{"formula": "La2Pd2SnAs", "sg": "No. 187", "xc": "vdW-DF-cx", "remark": "doubtful: it includes the strain energy of another functional's geometry", "energy of formation [eV per atom]": -1.04}